Calculated properties

Q: What does DFT-PBEsol give for NaGeNO (Pca21) (remark: without LO-TO splitting)?
A: The highest zone-center phonon frequency is 830 cm⁻¹.

Q: What does DFT-PBEsol give for Ga2AlNP2 (1 0 0) (Imm2) (5.4 Å film)?
A: The surface energy is 1.10 J/m².

Q: What does DFT-PBEsol give for ordered Hf0.5Ti0.5N (10-10) (P-3m1) (5.3 Å film)?
A: The density of states within about 0.2 eV of the Fermi level is 0.300 states/eV per atom.

Q: What does LDA (VWN) give for a two-dimensional structure of 3R-WS2 (R3m) (1 layer)?
A: The mean electron effective mass is 0.31 electron masses.

Q: What does PET-OMAD-S (machine-learned potential) give for a neutral vacant antimony site in YLaSb2Te2 (P4mm) (24-atom cell, from the pure elements)?
A: The formation energy is 0.90 eV.

Task: estimate the DFT-PBEsol result for ordered Ga1.5Al0.5O3 (Cm).
Answer: lattice constant a 12.15 Å, lattice constant b 3.005 Å, lattice constant c 5.773 Å and β of the conventional cell 104.0 °

Q: What does DFT-PBE give for Al3P2As (11-20) (P3m1) (3.9 Å film)?
A: The calculated smallest direct gap is 2.266 eV.

Task: estimate the DFT (LDA) result for a neutral sulfur-on-selenium antisite defect (site 1 of 2) in Mo2SSeTe2 (P3m1) (36-atom cell).
Answer: calculated gap between filled and empty levels 0.030 eV

Task: estimate the DFT-PBE result for Fe2Co2Ni (0 0 1) (C2/m) (16.4 Å film).
Answer: mean distance to the nearest neighbour 2.461 Å, distance between the film's outermost nuclei 15.08 Å and shortest distance between two atoms 2.449 Å

Task: estimate the DFT (LDA) result for GeSi2N4 (0 1 0) (P21/m) (5.9 Å film).
Answer: electron affinity 4.76 eV

Q: What does DFT-PBEsol give for magnesium incorporated on the iron sublattice in FePb2TaO6 (Fm-3m) (1 in 4) (remark: doubtful)?
A: The substitution energy is -2.62 eV.

Q: What does GLLB-SC give for GaSb-I?
A: The calculated smallest direct gap is 0.591 eV.
As measured, it has a band gap of 0.67 eV (direct).

Task: estimate the DFT-PBE result for Bi substituting for Sb in SbAs4 (C2/m) (1 in 6).
Answer: lattice constant a 7.693 Å, lattice constant b 3.939 Å, lattice constant c 16.25 Å, mean distance from the doped site to its 6 nearest neighbours 3.107 Å and change in volume per atom 0.936 %

Q: What does DFT-PBE give for a sheet of GaSe?
A: The ionization potential is 5.83 eV.

Task: estimate the DFT (r2SCAN) result for Co2AgCu (Cm).
Answer: density of states within about 0.2 eV of the Fermi level 0.637 states/eV per atom, mean Fermi velocity 3.649 10⁵ m/s, spin polarisation near the Fermi level -57.90 % and largest spin moment on one atom 1.940 μB

Task: estimate the PET-OMat-S (machine-learned potential) result for BaPbS2 (P21/c).
Answer: formation energy -1.33 eV per atom

Task: estimate the DFT-PBEsol result for germanium incorporated on the gallium sublattice in ordered Ga0.5Al0.5N (Pmc21) (1 in 8).
Answer: calculated widest gap near the Fermi level 2.628 eV and calculated gap between filled and empty levels 0.000 eV

Q: What does BKS (force field) give for alpha-cristobalite SiO2 (1 0 0) (P41212) (7.6 Å film)?
A: The surface energy is 1.82 J/m².
Measurements on SiO2 (phase not stated) find a mean surface energy of 0.3 J/m².

Task: estimate the DFT-PBE result for a neutral Se-on-W antisite in WVS2Se2 (P3m1) (24-atom cell).
Answer: density of states within about 0.4 eV of the Fermi level 0.437 states/eV per atom, spin polarisation near the Fermi level -15.98 %, net spin moment of the cell 3.185 μB and largest spin moment on one atom 0.981 μB

Q: What does DFT-PBE give for CdO (Fm-3m)?
A: The lattice constant a is 4.779 Å.
Measurements on CdO (Fm-3m) find a = 4.695 Å (NaCl type, slightly oxygen-deficient, about CdO0.995).

Q: What does DFT-PBEsol give for the (100) surface of AlSb (I-4m2) (21.7 Å film)?
A: The mean distance to the nearest neighbour is 2.809 Å, the distance between the film's outermost nuclei is 19.50 Å and the shortest distance between two atoms is 2.800 Å.

Q: What does WC give for rock-salt LiH (1 1 0) (11.4 Å film) (remark: doubtful: it includes the strain energy of another functional's geometry)?
A: The surface energy is 0.80 J/m².

Q: What does DFT (r2SCAN) give for aluminum incorporated on the cadmium sublattice in Cd2Sn2AsP3 (C2) (1 in 8)?
A: The lattice constant a is 13.08 Å, the lattice constant b is 5.972 Å, the lattice constant c is 5.980 Å, the mean distance from the doped site to its 4 nearest neighbours is 2.419 Å and the change in volume per atom is -0.673 %.

Task: estimate the DFT-PBE result for a neutral W-on-Mo antisite in WMoGe2Si2 (Cm) (36-atom cell, from the pure elements).
Answer: formation energy 0.55 eV

Task: estimate the MACE-MPA-0+D3(BJ) (machine-learned potential) result for a two-dimensional structure of In3Ga3Se5Te (Cm) (2 layers).
Answer: cleavage energy 0.29 J/m²

Task: estimate the DFT (LDA) result for a neutral Mo-on-Ti antisite in TiMoS2Se2 (P-6m2) (24-atom cell, from the pure elements) (remark: doubtful: it includes the strain energy of another functional's geometry).
Answer: formation energy 1.65 eV

Q: What does DFT-PBE give for selenium incorporated on the sulfur sublattice in ZnCo2S4 (I41/amd) (1 in 16)?
A: The lattice constant a is 6.833 Å, the lattice constant c is 9.666 Å, the mean distance from the doped site to its 4 nearest neighbours is 2.380 Å and the change in volume per atom is 1.100 %.

Q: What does GFN1-xTB (tight binding) give for ordered Sn0.25Si0.75 (Cm)?
A: The volume is 24.1 Å³ per atom.

Task: estimate the DFT-PBEsol result for platinum incorporated on the chromium sublattice in CrFeO3 (R-3) (1 in 8).
Answer: net spin moment of the cell 18 μB and largest spin moment on one atom 3.695 μB

Task: estimate the LAK result for a neutral silicon-on-germanium antisite defect (next to 4 Sn) in ordered Sn0.25Ge0.375Si0.375 (P3m1) (32-atom cell, from the pure elements) (remark: doubtful: it includes the strain energy of another functional's geometry).
Answer: formation energy 0.10 eV

Task: estimate the DFT (LDA) result for tetragonal ZrOS (1 0 0) (14.4 Å film) (remark: doubtful: it includes the strain energy of another functional's geometry).
Answer: surface energy 1.32 J/m²

Task: estimate the PBE0@PBE result for a sheet of orthorhombic Sb2Se3 (Pnma) (2 layers).
Answer: electron affinity 3.81 eV
Measurements on Sb2Se3 (Pnma) find an electron affinity of 4.15 eV.